With r2SCAN shifted to the HSE06 gap, we obtain for Mg2SiO4 (dimagnesium silicate) in I-42d, no. 122 a direct absorption edge (α = 1 μm⁻¹) of 6.77 eV, a theoretical excess of the optical onset over the energy gap of 0.38 eV, a direct absorption edge (α = 10 μm⁻¹) of 7.53 eV, a direct optical absorption coefficient α at λ = 589 nm of 0.00 per μm and a η_max of an ideal 0.5 μm thick solar cell (direct transitions only) of 0.0 %.

With r2SCAN+U+rVV10 shifted to the HSE06 gap, we obtain for Br8 Co2 Cs1 Y1 in C2/m, no. 12 a direct absorption edge (α = 1 μm⁻¹) of 3.81 eV, a theoretical excess of the optical onset over the energy gap of 0.05 eV, a direct absorption edge (α = 10 μm⁻¹) of 4.33 eV, a direct optical absorption coefficient α at λ = 589 nm of 0.00 per μm and a η_max of an ideal 0.5 μm thick solar cell (direct transitions only) of 0.1 %.